Computed values

According to r²SCAN, Rb2CaH4 in I4/mmm has a ΔEf of -0.43 eV atom⁻¹.
At the r²SCAN level, NaCl-type RaO shows a ΔEf of -2.53 eV atom⁻¹.
According to PBE, TaN in P-62m has a ΔEf of -1.16 eV atom⁻¹. In the lab, TaN (phase not stated) shows a formation enthalpy of -250.8 kJ/mol (298.15 K).
At the r²SCAN level, NaCl-type CeN shows a ΔEf of -1.70 eV atom⁻¹. As measured, it has a formation enthalpy of -78.2 kcal/mol (298 K).
According to PBE, Nd3Tl in Pm-3m has a ΔEf of -0.21 eV atom⁻¹.
At the rev-vdW-DF2 level, KPt2Sn2 in R-3m shows a ΔEf of -0.28 eV atom⁻¹.
According to r2SCAN+rVV10, NbNi2Si2 in I4/mmm has a ΔEf of -0.61 eV atom⁻¹.
At the r²SCAN level, Sr4CuO5 in Cmcm shows a ΔEf of -2.55 eV atom⁻¹.
According to r²SCAN, NbBe12 in I4/mmm has a ΔEf of -0.16 eV atom⁻¹. In the lab, it shows a formation enthalpy of -29.8 kcal/mol (298 K).
At the r²SCAN level, Zr2Sn3O10 in C2/m shows a ΔEf of -2.54 eV atom⁻¹.
At the r²SCAN level, PbEuZr2O6 in Imm2 shows a ΔEf of -3.13 eV atom⁻¹.
According to r2SCAN+U, Li2FeO4 in Fddd has a ΔEf of -1.35 eV atom⁻¹.